Simulation summary

According to HSE, Be2SeS (I-42d) has a calculated E_g (direct) of 3.67 eV, a volumetric mass density of 3.43 g/cm3 and a formation energy ΔE_cp relative to the most competing phases of 10 meV per atom.